At the ωB97X-D3(BJ) level, gaseous WOCl4(PMe3)⁻ (doublet, anion of: tetrachlorooxo(trimethylphosphine)tungsten) shows a Cl-W-O bond angle (min.) of 94 deg, a maximum bond angle θ(Cl-W-O) of 162 deg, a Cl-W-P bond angle (min.) of 75 deg, a maximum bond angle θ(Cl-W-P) of 167 deg and a θ_O-W-P of 87 deg.